First-principles data

CN on the (321) surface of molybdenum precovered with 9.0 carbon atoms per nm² (1.11 nm² of surface per periodic cell) was studied in rev-vdW-DF2 (remark: the surface itself rearranges; the layer rearranges into a higher form than its reference, and a lower one may exist; the search may have missed a lower arrangement of the layer; may include a further rebuilding of the surface), where its minimum adsorbate–surface C–Mo distance equals 2.09 Å, its minimum adsorbate–surface N–Mo distance equals 2.16 Å and its adsorbate C–N bond length equals 1.25 Å.